Calculated properties

compound  functional  base-10 logarithm of the forward reaction rate constant in s⁻¹ at 200 °C  base-10 logarithm of the forward reaction rate constant in s⁻¹ at 300 °C  base-10 logarithm of the forward reaction rate constant in s⁻¹ at 400 °C  300 °C reverse rate constant per site at unit coverages, log10(k/s⁻¹)
cyclo[CCH$_{2}$CH$_{2}$CHCHCH$_{2}$CH$_{2}$CH]* → cyclo[CCCH$_{2}$CH$_{2}$CHCHCH$_{2}$CH$_{2}$]* + H* on Ir(100)  harmonic transition-state theory on RPBE//rev-vdW-DF2  12.2  12.3  12.5  5.6